Computed values

When an O atom (bonded to 1 In and 3 Ga; 3.68 Å from the defect) at interstitial H (charge +1; as a hydroxyl; nearest metals Ga at 2.4 Å, In at 2.8 Å, Ga at 2.8 Å, Ga at 3.0 Å and In at 3.1 Å) in In-Ga-Zn oxide (amorphous, 1:4:1 metal atomic ratio) is calculated with LAK on r2SCAN geometries (remark: such values missed their lab check; a learned potential made the glass), the ¹⁷O quadrupole coupling constant (C_Q) is 3.18 MHz. We ran HSE06 on r2SCAN geometries on an O atom (bonded to 2 Ga and 1 Zn; 3.17 Å from the defect) at interstitial H (charge +1; as a hydroxyl; nearest metals Ga at 2.4 Å, Ga at 2.5 Å, Ga at 2.5 Å, Zn at 3.0 Å and Ga at 3.1 Å) in amorphous Ga-Zn oxide (Ga:Zn = 5:1) (remark: such values missed their lab check; a learned potential made the glass; the sign means little, as η is near 1) and found that its ¹⁷O quadrupole coupling constant (C_Q) is 4.74 MHz. We ran HSE06 on r2SCAN geometries on an O atom (bonded to 1 Ga and 2 Zn; 3.78 Å from the defect) at interstitial H (charge -1; as a hydroxyl; nearest metals Ga at 2.5 Å, Zn at 2.6 Å, Ga at 2.7 Å, Zn at 2.7 Å and Zn at 2.7 Å) in amorphous Ga-Zn-O with Ga:Zn = 1:2 (remark: such values missed their lab check; a learned potential made the glass; metals trap two of the electrons, and in HSE06 such forms are almost never as stable as charge +1) and found that its ¹⁷O quadrupole coupling constant (C_Q) is 5.00 MHz. We ran LAK on r2SCAN geometries on an O atom (bonded to 4 In at 2.10 to 2.29 Å) in amorphous In-Ga-Zn oxide (In:Ga:Zn = 10:1:1) (defect-free, quenched sample 7) (remark: such values missed their lab check; a learned potential made the glass) and found that its ¹⁷O quadrupole coupling constant (C_Q) is 1.51 MHz. We ran HSE06 on r2SCAN geometries on an O atom (bonded to 3 In and 1 Ga; 3.08 Å from the defect) at an O vacancy (charge 0; the missing O was bonded to 3 In and 1 Zn; nearest metals In at 2.0 Å, In at 2.1 Å, Zn at 2.5 Å, In at 2.7 Å and Zn at 2.9 Å) in In-Ga-Zn oxide (amorphous, 3:1:1 metal atomic ratio) (remark: such values missed their lab check; a learned potential made the glass; it may ionize in a larger cell) and found that its ¹⁷O quadrupole coupling constant (C_Q) is -1.44 MHz. When an O atom (bonded to 1 Ga and 3 Zn; 3.09 Å from the defect) at an O vacancy (charge 0; the missing O was bonded to 4 Zn; nearest metals Zn at 1.6 Å, Zn at 1.9 Å, Zn at 1.9 Å, Zn at 3.0 Å and In at 3.6 Å) in In-Ga-Zn oxide (amorphous, 1:1:4 metal atomic ratio) is calculated with DFT (r2SCAN) (remark: such values missed their lab check; a learned potential made the glass), the ¹⁷O quadrupole coupling constant (C_Q) is 1.19 MHz and the ηQ is 0.20. We ran LAK on r2SCAN geometries on an O atom (bonded to 1 In and 2 Ga; 3.43 Å from the defect) at interstitial H (charge +1; as a hydroxyl; nearest metals Ga at 2.3 Å, Ga at 2.5 Å, Ga at 2.5 Å, Ga at 2.7 Å and Ga at 3.2 Å) in amorphous In-Ga-O with In:Ga = 1:5 (remark: such values missed their lab check; a learned potential made the glass) and found that its ¹⁷O quadrupole coupling constant (C_Q) is 5.55 MHz. We ran LAK on r2SCAN geometries on an O atom (bonded to 4 In; 3.45 Å from the defect) at an O vacancy with one H 3.1 Å away (charge -1; as H on metal; the missing O was bonded to 3 In; the metals nearest to the vacant site are In at 1.5 Å, In at 2.1 Å, In at 2.4 Å, Zn at 2.4 Å and In at 3.6 Å) in amorphous In-Zn oxide (In:Zn = 2:1) (remark: such values missed their lab check; a learned potential made the glass; it may ionize in a larger cell; metals trap two of the electrons, and in HSE06 such forms are almost never as stable as charge +1; includes a lasting rearrangement of the glass) and found that its ¹⁷O quadrupole coupling constant (C_Q) is -1.59 MHz. When an O atom (bonded to 1 Ga and 3 Zn; 2.76 Å from the defect) at interstitial H (charge -1; as a hydroxyl; nearest metals Zn at 2.3 Å, Zn at 2.3 Å, Ga at 2.4 Å, Zn at 2.4 Å and Zn at 2.6 Å) in amorphous Ga-Zn oxide (Ga:Zn = 1:5) is calculated with LAK on r2SCAN geometries (remark: such values missed their lab check; a learned potential made the glass; it may ionize in a larger cell; metals trap two of the electrons, and in HSE06 such forms are almost never as stable as charge +1), the ¹⁷O quadrupole coupling constant (C_Q) is -2.08 MHz. We ran LAK on r2SCAN geometries on an O atom (bonded to 2 In and 1 Ga at 1.86 to 2.14 Å) in In-Ga-Zn oxide (amorphous, 2:3:1 metal atomic ratio) (quenched structure 6, no defects) (remark: such values missed their lab check; a learned potential made the glass) and found that its ¹⁷O quadrupole coupling constant (C_Q) is 4.57 MHz. We ran LAK on r2SCAN geometries on an O atom (bonded to 3 In at 2.12 to 2.19 Å) in amorphous In-Zn oxide (In:Zn = 5:1) (defect-free, quenched sample 3) (remark: such values missed their lab check; a learned potential made the glass) and found that its ¹⁷O quadrupole coupling constant (C_Q) is 4.89 MHz. When an O atom (bonded to 1 In and 2 Ga; to 2 In and 2 Ga without the defect; 3.31 Å from the defect) at an O vacancy (charge +2; the missing O was bonded to 3 Ga; nearest metals Ga at 1.6 Å, Ga at 2.1 Å, Ga at 2.7 Å, Ga at 2.7 Å and In at 3.2 Å) in a-InGaZnO₄ obtained at a quenching rate of 3 K ps⁻¹ is calculated with HSE06 on r2SCAN geometries (remark: such values missed their lab check; a learned potential made the glass; includes a lasting rearrangement of the glass), the ¹⁷O quadrupole coupling constant (C_Q) is 3.64 MHz.